Computed values

AlAu (P2$_1$/m, No. 11), 0.2 at% Al above stoichiometry, axes chosen so that β = 92°; RPBE + transition-state theory with r2SCAN vibrations (remark: the same calculation in r2SCAN missed its lab check on diffusion in compounds; a lower path may exist); Arrhenius activation energy at 300 °C of the net-transport (not tracer) diffusivity of whole formula units (along b): 1.13 eV; log10 of the net-transport (not tracer) diffusivity of whole formula units in cm²/s at 100 °C (along b): -18.0; log10 of the net-transport (not tracer) diffusivity of whole formula units in cm²/s at 300 °C (along b): -13.4; log10 of the net-transport (not tracer) diffusivity of whole formula units in cm²/s at 400 °C (along b): -11.7
AlZr (Cmcm, No. 63), Al excess of 0.2 at.%; RPBE + transition-state theory with r2SCAN vibrations (remark: the same calculation in r2SCAN missed its lab check on diffusion in compounds; a lower path may exist); Arrhenius activation energy at 300 °C of the net-transport (not tracer) diffusivity of whole formula units (along a): 3.52 eV; log10 of the net-transport (not tracer) diffusivity of whole formula units in cm²/s at 100 °C (along a): -49.8; log10 of the net-transport (not tracer) diffusivity of whole formula units in cm²/s at 300 °C (along a): -33.3; log10 of the net-transport (not tracer) diffusivity of whole formula units in cm²/s at 400 °C (along a): -28.7
Al$_3$Ta (I4/mmm, No. 139), TiAl3-type (D0_22), 0.2 at.% Al-rich; PBEsol + transition-state theory with r2SCAN vibrations (remark: the same calculation in r2SCAN missed its lab check on diffusion in compounds; a lower path may exist); Arrhenius activation energy at 300 °C of the net-transport (not tracer) diffusivity of whole formula units (along c): 5.35 eV; log10 of the net-transport (not tracer) diffusivity of whole formula units in cm²/s at 100 °C (along c): -71.8; log10 of the net-transport (not tracer) diffusivity of whole formula units in cm²/s at 300 °C (along c): -46.5; log10 of the net-transport (not tracer) diffusivity of whole formula units in cm²/s at 400 °C (along c): -39.5
Al$_3$Pt$_2$ (P$\bar{3}$m1, No. 164), stoichiometric composition; RPBE + transition-state theory with r2SCAN vibrations (remark: the same calculation in r2SCAN missed its lab check on diffusion in compounds; a lower path may exist); Arrhenius activation energy at 300 °C of the net-transport (not tracer) diffusivity of whole formula units (in the basal plane): 3.34 eV; log10 of the net-transport (not tracer) diffusivity of whole formula units in cm²/s at 100 °C (in the basal plane): -45.2; log10 of the net-transport (not tracer) diffusivity of whole formula units in cm²/s at 300 °C (in the basal plane): -29.5; log10 of the net-transport (not tracer) diffusivity of whole formula units in cm²/s at 400 °C (in the basal plane): -25.1
Al$_2$Cu (I4/mcm, No. 140), Al excess of 0.2 at.%; r2SCAN + transition-state theory with r2SCAN vibrations (remark: this method missed its lab check on diffusion in compounds; a lower path may exist); Arrhenius activation energy at 300 °C of the net-transport (not tracer) diffusivity of whole formula units (along c): 1.27 eV; log10 of the net-transport (not tracer) diffusivity of whole formula units in cm²/s at 100 °C (along c): -21.7; log10 of the net-transport (not tracer) diffusivity of whole formula units in cm²/s at 300 °C (along c): -15.7; log10 of the net-transport (not tracer) diffusivity of whole formula units in cm²/s at 400 °C (along c): -14.1; prefactor of the net-transport (not tracer) diffusivity of whole formula units (along c): 3e-05 cm²/s; activation volume of the net-transport (not tracer) diffusivity of whole formula units (along c): 0.34 atomic volumes
Al$_2$Au (Fm$\bar{3}$m, No. 225), Au excess of 0.2 at.%; RPBE + transition-state theory with r2SCAN vibrations (remark: the same calculation in r2SCAN missed its lab check on diffusion in compounds; a lower path may exist); Arrhenius activation energy at 300 °C of the net-transport (not tracer) diffusivity of whole formula units: 1.65 eV; log10 of the net-transport (not tracer) diffusivity of whole formula units in cm²/s at 100 °C: -25.2; log10 of the net-transport (not tracer) diffusivity of whole formula units in cm²/s at 300 °C: -17.3; log10 of the net-transport (not tracer) diffusivity of whole formula units in cm²/s at 400 °C: -15.1
Al$_3$Y (P6$_3$/mmc, No. 194), Y excess of 0.2 at.%; PBEsol + transition-state theory with r2SCAN vibrations (remark: the same calculation in r2SCAN missed its lab check on diffusion in compounds; a lower path may exist); Arrhenius activation energy at 300 °C of the net-transport (not tracer) diffusivity of whole formula units (along c): 1.79 eV; log10 of the net-transport (not tracer) diffusivity of whole formula units in cm²/s at 100 °C (along c): -26.7; log10 of the net-transport (not tracer) diffusivity of whole formula units in cm²/s at 300 °C (along c): -18.2; log10 of the net-transport (not tracer) diffusivity of whole formula units in cm²/s at 400 °C (along c): -15.9
HfSi$_2$ (Cmcm, No. 63), stoichiometric composition; r2SCAN + transition-state theory with r2SCAN vibrations (remark: this method missed its lab check on diffusion in compounds; a lower path may exist); Arrhenius activation energy at 300 °C of the net-transport (not tracer) diffusivity of whole formula units (along c): 3.88 eV; log10 of the net-transport (not tracer) diffusivity of whole formula units in cm²/s at 100 °C (along c): -52.8; log10 of the net-transport (not tracer) diffusivity of whole formula units in cm²/s at 300 °C (along c): -34.5; log10 of the net-transport (not tracer) diffusivity of whole formula units in cm²/s at 400 °C (along c): -29.5; prefactor of the net-transport (not tracer) diffusivity of whole formula units (along c): 0.4 cm²/s; activation volume of the net-transport (not tracer) diffusivity of whole formula units (along c): 1.45 atomic volumes
Si$_2$Zr (Cmcm, No. 63), Si excess of 0.2 at.%; r2SCAN + transition-state theory with r2SCAN vibrations (remark: this method missed its lab check on diffusion in compounds; a lower path may exist); Arrhenius activation energy at 300 °C of the net-transport (not tracer) diffusivity of whole formula units (along c): 4.15 eV; log10 of the net-transport (not tracer) diffusivity of whole formula units in cm²/s at 100 °C (along c): -56.1; log10 of the net-transport (not tracer) diffusivity of whole formula units in cm²/s at 300 °C (along c): -36.6; log10 of the net-transport (not tracer) diffusivity of whole formula units in cm²/s at 400 °C (along c): -31.2; prefactor of the net-transport (not tracer) diffusivity of whole formula units (along c): 0.8 cm²/s; activation volume of the net-transport (not tracer) diffusivity of whole formula units (along c): 1.14 atomic volumes
Al$_8$Mo$_3$ (C2/m, No. 12), exact stoichiometry, axes chosen so that β = 101°; r2SCAN + transition-state theory with r2SCAN vibrations (remark: this method missed its lab check on diffusion in compounds; a lower path may exist); Arrhenius activation energy at 300 °C of the net-transport (not tracer) diffusivity of whole formula units (along a): 5.28 eV; log10 of the net-transport (not tracer) diffusivity of whole formula units in cm²/s at 100 °C (along a): -69.8; log10 of the net-transport (not tracer) diffusivity of whole formula units in cm²/s at 300 °C (along a): -45.0; log10 of the net-transport (not tracer) diffusivity of whole formula units in cm²/s at 400 °C (along a): -38.1; prefactor of the net-transport (not tracer) diffusivity of whole formula units (along a): 30 cm²/s; activation volume of the net-transport (not tracer) diffusivity of whole formula units (along a): 1.48 atomic volumes
HfSi (Pnma, No. 62), Hf excess of 0.2 at.%; r2SCAN + transition-state theory with r2SCAN vibrations (remark: this method missed its lab check on diffusion in compounds; a lower path may exist); Arrhenius activation energy at 300 °C of the net-transport (not tracer) diffusivity of whole formula units (along a): 3.78 eV; log10 of the net-transport (not tracer) diffusivity of whole formula units in cm²/s at 100 °C (along a): -53.5; log10 of the net-transport (not tracer) diffusivity of whole formula units in cm²/s at 300 °C (along a): -35.6; log10 of the net-transport (not tracer) diffusivity of whole formula units in cm²/s at 400 °C (along a): -30.7; prefactor of the net-transport (not tracer) diffusivity of whole formula units (along a): 0.004 cm²/s; activation volume of the net-transport (not tracer) diffusivity of whole formula units (along a): 0.98 atomic volumes
Al$_3$Pd$_2$ (P$\bar{3}$m1, No. 164), Pd excess of 0.2 at.%; RPBE + transition-state theory with r2SCAN vibrations (remark: the same calculation in r2SCAN missed its lab check on diffusion in compounds; a lower path may exist); Arrhenius activation energy at 300 °C of the net-transport (not tracer) diffusivity of whole formula units (along c): 3.52 eV; log10 of the net-transport (not tracer) diffusivity of whole formula units in cm²/s at 100 °C (along c): -43.9; log10 of the net-transport (not tracer) diffusivity of whole formula units in cm²/s at 300 °C (along c): -27.4; log10 of the net-transport (not tracer) diffusivity of whole formula units in cm²/s at 400 °C (along c): -22.8